- Cs₂Pt₃Po₄ (space group Fmmm, orthorhombic): r2SCAN shifted to the HSE06 gap+SOC refractive index at 589 nm (along a) 3.61, refractive index at 589 nm (along b) 3.73, refractive index at 589 nm (along c) 2.71